Simulation summary

## wurtzite AlN (P63mc), Ag on Al's site, charge +1, 3 unpaired electrons, no free-carrier scattering, 1e20 defects/cm³
HSE06 (partly with r²SCAN force constants) + T-matrix and Boltzmann transport results
remark: the same calculation in r2SCAN missed its lab check on dopants that give free carriers; the defect's scattering is probably a little low; leaves out scattering by the defect's spin or reorientation; from a small supercell, whose images affect the defect strongly
average rate of phonon scattering by defects at 2 THz from bond-stiffness changes alone: 0.59 ns⁻¹
average rate of phonon scattering by defects at 3 THz from bond-stiffness changes alone: 3.6 ns⁻¹
average rate of phonon scattering by defects at 4 THz from bond-stiffness changes alone: 15 ns⁻¹
average rate of phonon scattering by defects at 6 THz from bond-stiffness changes alone: 200 ns⁻¹
average rate of phonon scattering by defects at 8 THz from bond-stiffness changes alone: 110 ns⁻¹
average rate of phonon scattering by defects at 12 THz from bond-stiffness changes alone: 130 ns⁻¹

## ordered Hf0.5Zr0.5O2 (Pc), complex formed by a W-on-Hf substitution and an O-site vacancy, alloy with ordered site occupancies, energetically preferred defect structure taken separately for each charge
HSE results
remark: the supercell may bias an open shell's anisotropy; not checked against measurements
ΔE^f (q = +3, EF = Ev, hydrostatic, ΔV/V0 = -1.5%): -36 meV
ΔE^f (q = +3, EF = Ev, hydrostatic, ΔV/V0 = +1.5%): 9 meV
strain-induced shift in formation energy under -2% in-plane biaxial strain on (001), q = +3, EF = E_VBM: 25 meV
strain-induced shift in formation energy for charge state q = +3 with EF at the valence band maximum, uniaxial stress along [100], ε = -1%: 63 meV
strain-induced shift in formation energy for charge state q = +3 with EF at the valence band maximum, uniaxial stress along [100], ε = +1%: -79 meV

## AlI3* → AlI2* + I* on Al/Cu-terminated η2-CuAl(001) (axes b < c < a)
RPBE//rev-vdW-DF2 results
Ea from the adsorbed reactant: 0.36 eV
transition-state level on the energy profile, with the gas-phase reactant as zero: -1.09 eV

## O on C's site with added H near the interface of nitrided SiO2 on the polar faces of 4H-SiC, 0.9 Å into the 4H-SiC from interface 1 (4H-SiC Si face (0001), SiO2 nitrided)
r²SCAN results
remark: one site in one model; this method missed its lab check
N-H bond distance, charge state +1: 1.008 angstrom
harmonic-approximation N-H stretch wavenumber ν̃ at q = +1: 3567 cm^-1
fundamental N-H stretch frequency (anharmonic), charge state +1: 3412 cm^-1
harmonic vibrational frequency of the N-D stretch, charge +1: 2607 cm^-1
anharmonically corrected N-D stretch wavenumber for charge state +1: 2523 cm^-1

## zinc-blende gallium(III) arsenide (F-43m), Fe interstitial, charge +1, spin 3/2, about C3v symmetry, nucleus: Ga with 4 As at 2.45 to 2.47 Å, 4.74 Å from the atom with the most spin, mean of 3 alike
HSE results
atomic spin population (Voronoi partitioning): 0.004 electrons
integrated s spin density inside the atomic PAW sphere: 0.001 electrons
p contribution to the site's PAW-sphere spin magnetisation: 0.002 electrons

## beta-gallia (C2/m), Re-on-Ga substitution, Ga site, CN = 6 (O), d_avg = 2.00 Å, M = 0 μB (q = +4), 1 μB (q = +3), metastable at q = +4
HSE results
remark: from an extrapolated curve; such barriers missed their lab check, and real ones can be far lower
classical electron capture barrier at charge +4 from the configuration coordinate diagram: 1.60 eV

## the reaction Co(EtCp)2* → Co(EtCp)* + (EtCp)* on Si-terminated CoSi2(111) precovered with 5.4 Cl per nm², 1.49 nm² cell
optB88-vdW//rev-vdW-DF2 results
remark: the same calculation in rev-vdW-DF2 missed its lab check on clean surfaces' barriers; the saddle has no imaginary mode on a rigid slab; DFT didn't follow the whole path; the saddle is mainly another motion than the bond's breaking; the clean surface's value is doubtful
ΔEa,app (covered − clean), with gas-phase reference states: -0.44 eV

## amorphous InGaZnO4, Zn atom (neighbours O at 1.96, 2.12 and 2.15 Å; H at 1.78 Å; nearest metal Zn at 2.51 Å; 1.56 Å from the defect) at an O vacancy holding one H (charge -1; as H on metal; the missing O was bonded to 1 Ga and 3 Zn; nearest metals Zn at 1.6 Å, Zn at 1.8 Å, Ga at 1.9 Å, Zn at 2.0 Å and In at 3.4 Å)
r²SCAN results
remark: not checked against measurements; a learned potential made the glass; metals trap two of the electrons, and in HSE06 such forms are almost never as stable as charge +1; without the cell's charged background, about 0.2 eV higher per unit of positive charge; with the core hole its sign may differ
Zn 1s binding energy shift without final-state effects, relative to the Zn average in the defect-free film: 0.79 eV
initial-state chemical shift of the Zn 1s XPS binding energy from the same atom's defect-free value: 0.65 eV

## the aqueous cleavage of the Si-N bond of Si(OH)3-N(SiH3)2 (a cluster model of silicon nitride) by H2O2 (keeping its O-O bond), 3 further explicit waters, etchant at 1 mol/L, associative path
r²SCAN-D4/SMD//B3LYP-D4 results
remark: this method missed its lab check; the change with temperature is unreliable; ωB97M-V's Si-N barriers are far below those from measured etch rates
common logarithm of the transition-state theory (TST) rate per bond per second in 1 molar etchant at 80 °C: -1.6

## NH2- and NH-covered beta-phase Si3N4(0001) (6.0 and 6.0 per nm², respectively), surface N atom (bonded to 2 H and Si, and to Co of the adsorbate; donating an H bond to N; level with the adsorbate-free surface's top heavy atom) beside the adsorbed product of the step Co(CO)3(NO) → Co(CO)2(NO)* + CO, coverage 0.67 × 10¹⁴ cm⁻²
r²SCAN ΔSCF on r²SCAN+rVV10 geometries results
remark: its lab check passed, but had no case like this; the product may have lower forms
N 1s BE (vs. E_vac of the adsorbate-free surface, one-point calibration to experiment): 402.55 eV
XPS chemical shift of N 1s from the substrate component: 2.13 eV
N 1s CLS in the initial-state approximation, relative to the substrate peak: 1.63 eV
final-state (screening) contribution to the N 1s binding energy shift from the substrate line: 0.50 eV

## corundum (aluminium oxide), complex formed by a Ca-on-Al substitution and a Si-on-Al substitution, charge -1, spin 1/2, about C1 symmetry, nucleus: O with 1 Si at 1.75 Å and 3 Al at 1.87 to 2.15 Å, 1.75 Å from the atom with the most spin
r²SCAN on HSE06 geometries results
remark: this charge is never the stable one; in a test radical the isotropic part was over 25% off the all-electron value
¹⁷O Fermi contact term: -110 MHz
¹⁷O dipolar hyperfine coupling T (A∥ = a_iso + 2T): -8.04 MHz

## 4H-SiC(000-1), with one H on each top C atom, after adsorbing 6.1 O per nm², removal of one surface atom as Si(g), 0.98 nm² cell
r²SCAN+rVV10 results
remark: not checked against measurements; a rebuilt layer, which a real surface needn't reach; an upper bound; on the hexagonally stacked one of this polytype's two terraces; this coverage is unstable against its neighbours, or a lower structure was missed
ΔE_removal at the most favorable site found, with any ligands drawn from the surface: 9.97 eV

## monoclinic hafnium dioxide, complex formed by a C-on-O substitution and a Ta-on-Hf substitution, charge +2, spin 1/2, on the O site with 3 Hf at a mean 2.08 Å, about C1 symmetry, nucleus: Hf with 7 O at 2.04 to 2.30 Å, 3.07 Å from the atom with the most spin
DD-PBE0 on HSE06 geometries results
atomic spin population (Voronoi partitioning): 0.006 electrons

## a shorted capacitor of polar (Pca21) Hf0.5Zr0.5O2 (001) between Ti-ended TiN(111) electrodes, 8 cation planes thick, ordered alloy, rock-salt TiN strained to fit the film, abrupt single-domain model, polarization counted from cubic fluorite, with 1/2 O removed for each outermost cation at its top interface, at the top electrode
r²SCAN+rVV10 results
remark: this method missed its lab check; includes any change in the interface's bonding
ΔΦB for electrons (P away from electrode − P toward electrode): 0.65 eV
effective screening length λ: 0.061 angstrom

## amorphous In-Zn oxide (In:Zn = 1:1), O atom (bonded to 3 In; to 4 In without the defect; 3.43 Å from the defect) at interstitial H (charge -1; as a hydroxyl; nearest metals In at 2.5 Å, In at 2.5 Å, In at 2.7 Å, Zn at 2.8 Å and In at 2.9 Å)
HSE06 on r²SCAN geometries results
remark: such values missed their lab check; a learned potential made the glass; it may ionize in a larger cell; metals trap two of the electrons, and in HSE06 such forms are almost never as stable as charge +1
C_Q (e²qQ/h) of ¹⁷O: 4.20 MHz

## Mo/o-HfO2/Mo stack in short circuit ((001)-oriented Pca2_1 film, (110)-oriented metal), 8 cation planes thick, bcc Mo strained to fit the film, abrupt single-domain model, polarization counted from cubic fluorite, with 1/2 O removed for each outermost cation at its top interface, polarized away from the top interface
PBEsol on r²SCAN+rVV10 geometries results
remark: not checked against measurements
change in electron barrier height at the top interface relative to the stoichiometric interface: -0.21 eV

## monoclinic P21/c Hf0.5Zr0.5O2 co-doped with Mg (3.12%) and W (3.12%) on the cation sublattice, fully relaxed, single Hf15Zr15MgWO64 SQS
HSE06 on r²SCAN+rVV10 geometries results
remark: not checked against measurements
energy relative to the polar o-phase (Pca2_1): -62.2 meV per formula unit

## amorphous In-Zn oxide (In:Zn = 1:3), Zn atom (bonded to 4 O; 3.73 Å from the defect) at an O vacancy holding two H (charge 0; as two H on metals; the missing O was bonded to 4 Zn; nearest metals Zn at 1.7 Å, Zn at 2.0 Å, Zn at 2.5 Å, Zn at 3.1 Å and Zn at 3.4 Å)
r²SCAN results
remark: such values missed their lab check; a learned potential made the glass; includes a lasting rearrangement of the glass
⁶⁷Zn quadrupolar coupling constant C_Q: -11.2 MHz
quadrupolar asymmetry: 0.80

## migration of atomic nitrogen into the Ru(10-15) stepped surface, 1.0 × 10¹⁴ N atoms/cm², from the preferred adsorption site to the preferred site up to 2.15 Å below the surface
r²SCAN+rVV10 on rescaled rev-vdW-DF2 geometries results
remark: the same calculation in rev-vdW-DF2 missed its lab check
overall classical barrier height (ZPE excluded): 1.78 eV

## diffusion of the interstitial C along the coincidence interface of NiAl(110) with N-terminated wurtzite AlN(000-1), 8:11 lattice match, 12.4° rotation, strains of 3.7% and -2.7% in AlN
RPBE results
remark: the same calculation in r2SCAN missed its lab check; an idealized interface; some host atoms leave their sites in the lowest form
migration activation energy Ea,m parallel to [001]: 1.56 eV
migration activation energy Ea,m parallel to [1-10]: 1.14 eV
lowest-direction migration energy relative to bulk: 0.73 eV
migration barrier in the easiest direction minus the bulk's, plus the segregation energy: -0.90 eV

## amorphous Ga-Zn oxide (Ga:Zn = 1:2), O atom (bonded to 1 Ga and 2 Zn; 1.60 Å from the defect) at interstitial H (charge +1; as a hydroxyl; nearest metals Zn at 2.2 Å, Ga at 2.5 Å, Zn at 2.5 Å, Zn at 2.9 Å and Ga at 3.0 Å)
HSE06 on r²SCAN geometries results
remark: such values missed their lab check; a learned potential made the glass
C_Q (e²qQ/h) of ¹⁷O: 3.39 MHz

## Si segregated at the Σ9 (221)[1-10] symmetric tilt grain boundary in bcc W, 1 solute atom per 0.90 nm²
RPBE results
remark: the same calculation in r2SCAN missed its lab check
lowest segregation energy, referenced to a substitutional site in bulk W (negative values favour segregation): -1.97 eV

## wz-AlN:Be,Sn with 8.33% Be and 8.33% Sn as percentages of all cation sites, unstressed, one Al40Be4Sn4N48 SQS, uniform polarity inversion across the flat-layer hexagonal state
r²SCAN+rVV10 results
remark: this method missed its lab check; real films switch at far lower fields
intrinsic Ec from the steepest slope of the path (forward): 27.1 MV/cm
theoretical intrinsic coercivity from the steepest slope of the polarization-reversal path, backward: 28.1 MV/cm

## quartz (silicon dioxide) (P3221), complex formed by an Al-on-Si substitution and a S-on-O substitution, charge +2, spin 1/2, about C1 symmetry, nucleus: O with 2 Si at 1.59 to 1.64 Å, 3.05 Å from the atom with the most spin
HSE results
¹⁷O HFC principal value Aii (lowest in magnitude): -5.50 MHz
¹⁷O HFC principal value Aii (second largest in magnitude): -5.60 MHz
¹⁷O HFC principal value Aii (greatest in magnitude): -11.5 MHz
core-polarization contribution to the ¹⁷O isotropic hyperfine coupling constant: 1.25 MHz

## Ga on As's site near the interface of Al2O3 on cation-terminated In0.5Ga0.5As(001), 2.6 Å into the In0.5Ga0.5As from interface 1, the upper cation-terminated (001) face of In0.5Ga0.5As against Al2O3, at a site bonded to 2 Ga + 2 In
HSE results
remark: one site in one model; includes a wider rearrangement of the stack; not converged with the cell's size; this method missed its lab check
effective correlation energy U_eff at charge state -1: -0.28 eV

## reaction ScCp3* → ScCp2* + (Cp)* on Al/Sc-terminated Al3Sc(111) precovered with 3.4 C2H5 per nm², 2.03 nm² surface supercell
RPBE//rev-vdW-DF2 results
remark: the layer rearranges into a higher form than its reference, and a lower one may exist; only an estimate, as no saddle converged; the reactant is unbound in this method, so this means little
Ea from the adsorbed reactant: 0.30 eV

## IrSi (Pnma), free-standing 1.05 nm diameter [010] nanowire, 20 atoms per repeat, as Ir10Si10, 300 K, current along the wire, by projection on atomic spheres
r²SCAN results
remark: magnetic here, unlike the bulk, perhaps spuriously; functionals differ widely on its moments; its moments gain little, and may vanish with more k-points
proportion of the total ballistic conductance G_bal on atoms with reduced coordination: 77.0 %

## (001)-oriented ferroelectric KNbO3 film (P4mm) sandwiched between short-circuited TiN(001) electrodes, 16 cation planes thick, ending in NbO2 below and KO above, rock-salt TiN strained to fit the film, started as one domain, polarized away from the top interface, at the interface that the polarization points toward
r²SCAN+rVV10 results
remark: not checked against measurements; the electrode is strained by up to 6.0%
distance along the interface normal from the film's last cations to the 1st electrode layer: 2.15 angstrom
buckling Δz of the first electrode plane: 0.20 angstrom
Q_Bader/A of the electrode's nearer half: 2.28 e/nm²
average Bader charge of the film's outermost O atoms: -1.27 e
maximum vertical offset Δz of the film's O from its outermost cations (positive toward the electrode): 0.00 angstrom

## Cu (Fm-3m), randomly placed Mo atoms on Cu sites, 5.8 per 100 lattice sites, begun with parallel moments
GGA-PBEsol results
remark: relaxed without spin
estimated relative weight of Cu states in the Fermi-level PDOS: 71 %
estimated relative weight of Mo states in the Fermi-level PDOS: 29 %

## amorphous indium zinc oxide with an atomic In:Zn ratio of 2:1, O atom (bonded to 4 In; 3.58 Å from the defect) at an O vacancy with one H 2.5 Å away (charge -1; as H on metal; the missing O was bonded to 4 In; the metals nearest to the vacant site are In at 1.6 Å, In at 1.9 Å, In at 2.4 Å, In at 2.6 Å and Zn at 3.6 Å)
HSE06 on r²SCAN geometries results
remark: such values missed their lab check; a learned potential made the glass; it may ionize in a larger cell; metals trap two of the electrons, and in HSE06 such forms are almost never as stable as charge +1
C_Q (e²qQ/h) of ¹⁷O: -2.93 MHz

## clean wurtzite ZnO(10-10) slab, ordered monolayer of the amine C8H19N (R-NH2 → RNH2*, R = octyl), packing density 3.98 molecules/nm², 2 per supercell
optB88-vdW on rev-vdW-DF2 geometries results
remark: this kind of calculation missed its lab check; such changes were mostly too negative
coating-induced vacuum level shift without band bending: -2.48 eV

## InAs (F-43m) at a substitutional N doping level of 5.6×10²⁰ cm⁻³ (As-site dopant fraction x = 3.12%), ordered doping with neutral centers, lattice parameters constrained to undoped r2SCAN+rVV10 values, excluding spin-orbit coupling
LAK on r²SCAN geometries results
remark: not checked against measurements
no. of free carriers per dopant (host conduction or valence band): 0.00